1. H2 adsorbed on Ru(0001) precovered with 11.8 F per nm², 1.02 nm² cell: r2SCAN+rVV10//rev-vdW-DF2 (remark: a rough estimate, and no saddle) energy barrier for the molecule to penetrate the adlayer, relative to the gas phase 0.15 eV
2. H2 adsorbed on Al/Rh-terminated RhAl(110) precovered with 13.8 H per nm², 1.01 nm² cell: optB88-vdW//rev-vdW-DF2 (remark: a rough estimate, and no saddle) energy barrier for the molecule to penetrate the adlayer, relative to the gas phase 0.27 eV